With DFT-r2SCAN, we obtain for a-Ni<sub>60</sub>B<sub>40</sub> (at.%) (remark: a learned potential made the glass) a mass density (ρ) of 7.593 g/cc, an average number of nearest neighbors per atom of 11.3, an average nearest-neighbor bond length of 2.280 Å and a formation energy per atom of -0.165 eV/atom.

Calculations on a-As<sub>22</sub>Te<sub>17</sub>Se<sub>61</sub> with r²SCAN+rVV10 (remark: a learned potential made the glass) yield a mass density (ρ) of 4.675 g/cc, a Young's modulus E of 15.0 GPa, an average number of nearest neighbors per atom of 2.26, an average nearest-neighbor bond length of 2.477 Å and a formation energy per atom of 0.0311 eV/atom.

Calculations on a-Si<sub>16</sub>As<sub>30</sub>Se<sub>27</sub>S<sub>27</sub> with r²SCAN+rVV10 (remark: a learned potential made the glass) yield a mass density (ρ) of 3.287 g/cc, a Young's modulus E of 13.2 GPa, an average number of nearest neighbors per atom of 2.62, an average nearest-neighbor bond length of 2.310 Å and a formation energy per atom of -0.259 eV/atom.

With DFT-r2SCAN, we obtain for Fe<sub>59</sub>Nb<sub>14</sub>B<sub>27</sub> metallic glass (remark: a learned potential made the glass) a mass density (ρ) of 7.455 g/cc, an average nearest-neighbor bond length of 2.492 Å and a formation energy per atom of -0.0368 eV/atom.